Calculated properties

| Crystal | Case | Method | Remark | Ratio of free-carrier concentration in the host bands to dopant concentration |
|---|---|---|---|---|
| O-doped AlP (F-43m, 7.6×10²⁰ cm⁻³, 3.12% of P sites substituted) | neutral dopants in a periodic supercell, lattice constants fixed at the undoped r2SCAN values, 3m site symmetry, without SOC | TASK on r2SCAN geometries | not checked against measurements; one dopant per cell can't show mixed charge states | 0.00 |
| lead-doped 4H-SiC (P6_3mc) containing 1.3×10²¹ cm⁻³ of substitutional Pb_C (2.78% of that sublattice) | neutral impurity under periodic boundary conditions, hexagonal-layer site surrounded by 4 Si, site-symmetry group 3m, cell held at the undoped r2SCAN lattice, without spin-orbit coupling | HSE06 on r2SCAN geometries | not checked against measurements; another form is close in energy, and other methods may prefer it | 0.00 |
| GaAs (F-43m) with Tl on 6.25% of the Ga sites (1.4×10²¹ cm⁻³) | periodic array of neutral dopants, at the undoped r2SCAN lattice, no spin-orbit coupling | r2SCAN | not checked against measurements | 0.00 |
| GaP (F-43m) with Tl on 3.12% of the Ga sites (7.7×10²⁰ cm⁻³) | periodic array of neutral dopants, at the undoped r2SCAN lattice, no spin-orbit coupling | LAK on r2SCAN geometries | not checked against measurements | 0.00 |